DFT results

polar orthorhombic HfO2 (Pca2_1, orthorhombic), Mg_Hf defect, spin-polarized, total moment 1 μB at charge state -1 and 0 μB at charge state -2 by HSE06 hybrid DFT (remark: one charge is never the lowest (negative U); such barriers missed their lab check, and real ones can be far lower) => classical capture barrier from the configuration-coordinate curves (electron capture at charge -1) 2.49 eV